Simulation summary

When CuAl5Te8 (001) (P-42m, tetragonal) is calculated with HSE06, as a correction to r2SCAN+rVV10, the HSE06 ionization potential is 5.34 eV and the EA (HSE06, most stable surface) is 3.82 eV.

We ran r2SCAN on HfNb6Mo2 (11-2) (C2/m, monoclinic) and found that its surface energy σ is 2.49 J/m^2.

When LiBiO2 (Pbcm, orthorhombic) is calculated with r2SCAN, the magnetic moment per atom is 0.00 Bohr magnetons per atom.

When NbPd5Ag2 (I4/mmm) is calculated with r2SCAN, the volume per atom is 15.7 Å³/atom.

When a neutral O vacancy in MgV5O10 (P-1) (O-rich) is calculated with r2SCAN, the formation energy E_f is 4.72 eV.

When MnZn5 (Cmmm, orthorhombic) is calculated with r2SCAN, the largest local moment is 3.57 μ_B, the Js is 0.00 T, the absolute DOS spin polarization at EF is 0.00 % and the magnetic energy difference ΔE = E_other − EFM (lowest-energy other order) is -17 meV per magnetic atom.

We ran r2SCAN+rVV10 on BaY2MgO5 (Immm, orthorhombic) and found that its G is 83 GPa and its Young's modulus E is 209 GPa.

We ran r2SCAN on Y3Pd12Bi (114) (P4/mmm, tetragonal) and found that its surface energy σ is 1.36 J/m^2.

When PbTi(BO3)2 (R-3, rhombohedral) is calculated with HSE06, the calculated band gap Eg is 3.98 eV.

When Er2CoSn6 (Cmmm, orthorhombic) is calculated with r2SCAN+rVV10 (remark: 4f moments left out), the magnetic moment per atom is 0.00 Bohr magnetons per atom.

We ran r2SCAN+U+rVV10 on CuMn2O5 (C2/c) and found that its calculated density is 5.43 g/cm3 and its energy relative to the most stable decomposition products is 75 meV/atom.

We ran r2SCAN on Ba12Ru3MoO28 (P1) and found that its formation energy from the elements is -2.13 eV/atom.

We ran r2SCAN, for its lowest face on Ba3Sc2O6 (I4/mmm, tetragonal) and found that its E_surf is 0.56 J/m^2 and its ionisation potential (IP) of the facet is 4.01 eV.

When KAgS (Pnma) is calculated with r2SCAN, the volume per atom is 31.7 Å³/atom.

We ran spin-polarised G₀W₀@r2SCAN on V2SiO5 (Fddd) (start: r²SCAN) and found that its G0W0 quasiparticle energy of the lowest unoccupied d level measured from EC (r2SCAN start) is 0.00 eV.

We ran r2SCAN on Zr4Cu3 (107) (I4/mmm, tetragonal) and found that its surface energy σ is 1.70 J/m^2.